Simulation summary

SrSbS2I(110) [P2_1/m], t_film = 16.8 Å / HISS (remark: doubtful: it includes the strain energy of another functional's geometry) / surface energy γ: 0.11 J m-2